{"formula": "Ca2MgBiAs", "sg": "Cmc21", "xc": "DFT (PBEsol)", "remark": "without LO-TO splitting", "top zone-centre optical mode [cm⁻¹]": 278}